r2SCAN meta-GGA predicts that rutile GeO₂ (P42/mnm) containing 1.5×10²¹ cm⁻³ substitutional Ce on Ge sites (4.17% site fraction) (periodic array of neutral dopants, at the undoped r2SCAN lattice, site symmetry mmm, no spin-orbit coupling) (remark: the same calculation in HSE06 missed its lab check; another form is close in energy, and other methods may prefer it; other states lie between the host-like edges) has a calculated change in the band gap on doping (between the host-like band edges) of 0.265 eV.
HSE06 on r2SCAN geometries predicts that diamond (Fd-3m) with Sn on 3.12% of the C sites (5.5×10²¹ cm⁻³) (periodic array of neutral dopants, at the undoped r2SCAN lattice, no spin-orbit coupling) (remark: this method missed its lab check; other states lie between the host-like edges) has a calculated change in the band gap on doping (between the host-like band edges) of -0.785 eV.
TASK on r2SCAN geometries gives BAs (F-43m) with Sn on 1.56% of the B sites (5.7×10²⁰ cm⁻³) (periodic array of neutral dopants, at the undoped r2SCAN lattice, no spin-orbit coupling) (remark: the same calculation in HSE06 missed its lab check) a calculated change in the band gap on doping (between the host-like band edges) of -0.068 eV.
r2SCAN meta-GGA gives diamond-cubic Si (Fd-3m) with 3.12% of its atoms replaced by Ti (1.5×10²¹ cm⁻³) (periodic array of neutral dopants, at the undoped r2SCAN lattice, no spin-orbit coupling) (remark: the same calculation in HSE06 missed its lab check; other states lie between the host-like edges) a calculated change in the band gap on doping (between the host-like band edges) of 0.005 eV.
LAK on r2SCAN geometries predicts that bulk InSb (F-43m) in which 6.25% of the antimony sites are occupied by sulfur (impurity density 9.0×10²⁰ cm⁻³) (periodic array of neutral dopants, at the undoped r2SCAN+rVV10 lattice, no spin-orbit coupling) (remark: the same calculation in HSE06 missed its lab check) has a calculated change in the band gap on doping (between the host-like band edges) of -0.230 eV.
LAK on r2SCAN+rVV10 geometries gives 2H-MoSe₂ (P63/mmc) substitutionally doped with sulfur to 6.7×10²⁰ cm⁻³ (2.08% of the selenium sites) (bulk layered crystal, periodic array of neutral dopants, at the undoped r2SCAN+rVV10 lattice, no spin-orbit coupling) (remark: the same calculation in HSE06 missed its lab check) a calculated change in the band gap on doping (between the host-like band edges) of 0.000 eV.
HSE06 on r2SCAN geometries gives Se-substituted GaP (F-43m, P-site dopant fraction 6.25%, dopant concentration 1.5×10²¹ cm⁻³) (periodic array of neutral dopants, at the undoped r2SCAN lattice, no spin-orbit coupling) (remark: this method missed its lab check) a calculated change in the band gap on doping (between the host-like band edges) of -0.070 eV.
r2SCAN meta-GGA gives InAs (F-43m) with Al on 1.56% of the In sites (2.8×10²⁰ cm⁻³) (periodic array of neutral dopants, at the undoped r2SCAN+rVV10 lattice, no spin-orbit coupling) (remark: the same calculation in HSE06 missed its lab check) a calculated change in the band gap on doping (between the host-like band edges) of 0.015 eV.
r2SCAN meta-GGA gives bulk ZnSe (F-43m) in which 3.12% of the zinc sites are occupied by sodium (impurity density 6.9×10²⁰ cm⁻³) (periodic array of neutral dopants, at the undoped r2SCAN lattice, no spin-orbit coupling) (remark: the same calculation in HSE06 missed its lab check) a calculated change in the band gap on doping (between the host-like band edges) of 0.031 eV.
TASK on r2SCAN geometries predicts that BAs (F-43m) with Zn on 1.56% of the B sites (5.7×10²⁰ cm⁻³) (periodic array of neutral dopants, at the undoped r2SCAN lattice, no spin-orbit coupling) (remark: the same calculation in HSE06 missed its lab check) has a calculated change in the band gap on doping (between the host-like band edges) of -0.126 eV.
HSE06 on r2SCAN geometries gives Cd-substituted SiGe (F-43m, Si-site dopant fraction 6.25%, dopant concentration 1.5×10²¹ cm⁻³) (ordered alloy, periodic array of neutral dopants, at the undoped r2SCAN lattice, no spin-orbit coupling) (remark: this method missed its lab check) a calculated change in the band gap on doping (between the host-like band edges) of -0.426 eV.
TASK on r2SCAN geometries gives AlP (F-43m) with Sn on 1.56% of the Al sites (3.8×10²⁰ cm⁻³) (periodic array of neutral dopants, at the undoped r2SCAN lattice, no spin-orbit coupling) (remark: the same calculation in HSE06 missed its lab check) a calculated change in the band gap on doping (between the host-like band edges) of -0.030 eV.
TASK on r2SCAN geometries gives BP (F-43m) with O on 3.12% of the P sites (1.3×10²¹ cm⁻³) (periodic array of neutral dopants, at the undoped r2SCAN lattice, site symmetry 3m, no spin-orbit coupling) (remark: not checked against measurements; other states lie between the host-like edges) a calculated change in the band gap on doping (between the host-like band edges) of 0.221 eV.
TASK on r2SCAN geometries predicts that diamond (Fd-3m) with Ge on 3.12% of the C sites (5.5×10²¹ cm⁻³) (periodic array of neutral dopants, at the undoped r2SCAN lattice, no spin-orbit coupling) (remark: the same calculation in HSE06 missed its lab check) has a calculated change in the band gap on doping (between the host-like band edges) of -0.329 eV.
TASK on r2SCAN geometries predicts that rutile GeO₂ (P42/mnm) containing 2.2×10²¹ cm⁻³ substitutional Mo on Ge sites (6.25% site fraction) (periodic array of neutral dopants, at the undoped r2SCAN lattice, no spin-orbit coupling) (remark: not checked against measurements; other states lie between the host-like edges) has a calculated change in the band gap on doping (between the host-like band edges) of 0.309 eV.
LAK on r2SCAN geometries predicts that W-doped α-Ga₂O₃ (space group R-3c), 1.56% W on the Ga sublattice, 6.5×10²⁰ cm⁻³ (periodic array of neutral dopants, at the undoped r2SCAN lattice, no spin-orbit coupling) (remark: not checked against measurements; other states lie between the host-like edges) has a calculated change in the band gap on doping (between the host-like band edges) of 0.060 eV.